| crystal | case | functional | remark | size of its energy difference between the two domains [eV] |
|---|---|---|---|---|
| vacant O site at the 180° domain wall lying in the (010) plane of the polar o-phase (Pca2₁) of Hf0.5Zr0.5O2 | with the tetragonal pattern kept and the polar layers in register, cations ordered in planes that alternate along c, at -1% biaxial strain across the polar axis, charge 0, defect at (0.25, 0.75, 0.25) of the non-polar parent's cell, 3-fold O site, one defect per 53 Å² of wall | r2SCAN on r2SCAN+rVV10 geometries | not checked against measurements | 0.031 |